DFT results

Within spin-polarised G0W0@r²SCAN, 2H-CuFeO$_2$ (start: r²SCAN) is found to have an energy of the lowest unoccupied d state above the CBM (G0W0 from r2SCAN) of 0.00 eV.
Within spin-polarised G0W0@r²SCAN, Sr2BiFeO6 (P21/c) (start: r²SCAN) is found to have an energy of the lowest unoccupied d state above the CBM (G0W0 from r2SCAN) of 0.06 eV.
Within spin-polarised G0W0@r²SCAN, PbFe2O4 (P1) (start: r²SCAN) is found to have an energy of the lowest unoccupied d state above the CBM (G0W0 from r2SCAN) of 0.00 eV.
szomolnokite (FeSO4·H2O) (C2/c) (start: r²SCAN) was studied in spin-polarised G0W0@r²SCAN, where its energy of the lowest unoccupied d state above the CBM (G0W0 from r2SCAN) equals 0.00 eV.
VO (Pmmn) (start: r²SCAN) was studied in spin-polarised G0W0@r²SCAN, where its energy of the lowest unoccupied d state above the CBM (G0W0 from r2SCAN) equals 0.12 eV.
Within spin-polarised G0W0@r²SCAN, La$_2$FeRhO$_6$ (P2$_1$/c, monoclinic) (start: r²SCAN) is found to have an energy of the lowest unoccupied d state above the CBM (G0W0 from r2SCAN) of 0.00 eV.
Co$_3$O$_4$ (Fd$\bar{3}$m, cubic) (start: r²SCAN) was studied in spin-polarised G0W0@r²SCAN, where its energy of the lowest unoccupied d state above the CBM (G0W0 from r2SCAN) equals 0.00 eV.